[r2SCAN+rVV10 shifted to the HSE06 gap] monoclinic C16H18O4 (P2_1/c, No. 14): n(589 nm) at 14° from c = 1.67, refractive index nb at 589 nm = 1.72, refractive index at 589 nm for light polarized at 21° to a = 1.93